Simulation summary

Within HSE06 (relaxed in HSE06), a single water molecule incorporated molecularly or as two hydroxyl groups in amorphous InGaZnO4 with a low density of 4.75 g cm⁻³ (at a site beside a void where it rests at charge 0 as two hydroxyls, with O bonded to Ga at 1.84 Å, In at 2.45 Å, and O bonded to Zn at 1.92 Å, In at 2.25 Å) (remark: a learned potential made the glass; not checked against measurements, and a related check on crystals missed; one site in one model) is found to have a total energy of the two-hydroxyl configuration minus that of the molecular configuration of -0.37 eV.